Calculated properties

Task: estimate the HSE06 ΔSCF on r²SCAN+rVV10 geometries result for a surface In atom (bonded to 3 O, and to F of the adsorbate; 0.7 Å below the adsorbate-free surface's top heavy atom) beside reacted NF3 (split into NO (with O from the slab, on O), F (on In and Zn) and 2 × F (on Ga)) on bare amorphous InGaZnO4 substrate (at a coverage of 0.86/nm²) (remark: its lab check passed, but had no case like this; one small patch, and a learned potential made the glass; other products may be lower).
Answer: binding energy offset of the indium 3d5/2 photoemission peak from the substrate's own peak 0.90 eV

Q: What does RPBE ΔSCF on r²SCAN+rVV10 geometries give for an In atom (in ClIn; bonded to Cl, and to 3 Ru of the surface) of reacted InCl3 (split into ClIn (on Ru) and 2 × Cl (on Ru)) on bare (0001)-oriented ruthenium surface (at a coverage of 0.99/nm²) (remark: not checked against measurements; other products may be lower)?
A: The XPS chemical shift of In 3d5/2 vs. In bonded to 3 Cl in InCl3(g) (adsorbate-free surface work function added) is -4.24 eV.

Task: estimate the r²SCAN ΔSCF on r²SCAN+rVV10 geometries result for an In atom (bonded to 3 I) of gaseous indium triiodide (InI3) (isolated molecule) (remark: its lab check passed, but lacked some of these elements).
Answer: In 3d5/2 core-level shift vs. In bonded to 3 C in gas-phase TMIn 1.93 eV, initial-state part of the In 3d5/2 shift (relative to In bonded to 3 C in gaseous InMe3) 2.54 eV and final-state (screening) part of the In 3d5/2 shift (relative to In bonded to 3 C in gaseous InMe3) -0.61 eV

Q: What does PBEsol ΔSCF on r²SCAN+rVV10 geometries give for an In atom (in ClIn; bonded to Cl, and to 3 Rh of the surface) of reacted InCl3 (split into ClIn (on Rh) and 2 × Cl (on Rh)) on bare (111)-oriented rhodium surface (at a coverage of 1.01/nm²) (remark: not checked against measurements; other products may be lower)?
A: The XPS chemical shift of In 3d5/2 vs. In bonded to 3 Cl in InCl3(g) (adsorbate-free surface work function added) is -3.99 eV.

Q: What does r²SCAN ΔSCF on r²SCAN+rVV10 geometries give for a surface In atom (bonded to 5 O; 1.5 Å below the adsorbate-free surface's top heavy atom) beside the adsorbed product of the step O-H* + HfCl4 → O-HfCl3* + HCl on hydroxylated bixbyite In2O3(111), with 3.4 bridging OH per nm² (coverage 0.56 per nm²) (remark: its lab check passed, but had no case like this; the product may have lower forms)?
A: The binding energy offset of the indium 3d5/2 photoemission peak from the substrate's own peak is 0.50 eV, the initial-state contribution to the substrate-referenced indium 3d5/2 binding-energy shift is 0.45 eV and the ΔBE_final(In 3d5/2) vs. substrate peak is 0.05 eV.

Q: What does r²SCAN ΔSCF on r²SCAN+rVV10 geometries give for an In atom (bonded to 3 C and N) of gaseous (3-dimethylaminopropyl)dimethylindium (InMe2(dmp)) (free gas-phase molecule) (remark: its lab check passed, but lacked some of these elements)?
A: The In 3d5/2 core-level shift vs. In bonded to 3 C in gas-phase TMIn is -1.33 eV, the initial-state part of the In 3d5/2 shift (relative to In bonded to 3 C in gaseous InMe3) is -0.98 eV and the final-state (screening) part of the In 3d5/2 shift (relative to In bonded to 3 C in gaseous InMe3) is -0.35 eV.

Q: What does PBEsol ΔSCF on r²SCAN+rVV10 geometries give for an In atom (bonded to 3 C, and to O of the surface) of intact adsorbed InMe3 on OH-terminated amorphous HfO2 (6.7 OH nm⁻²) (at a coverage of 0.84/nm²) (remark: not checked against measurements; one small patch, and a learned potential made the glass)?
A: The In 3d5/2 core-level shift vs. In bonded to 3 C in gas-phase TMIn is -2.56 eV.

Q: What does HSE06 ΔSCF on r²SCAN+rVV10 geometries give for a surface In atom (bonded to 2 P, and to 2 O of the adsorbate; 0.2 Å below the adsorbate-free surface's top heavy atom) beside reacted O3 (split into 3 × O (on In and P)) on clean InP(110) (at a coverage of 0.68/nm²) (remark: its lab check passed, but had no case like this; other products may be lower)?
A: The binding energy offset of the indium 3d5/2 photoemission peak from the substrate's own peak is 0.40 eV.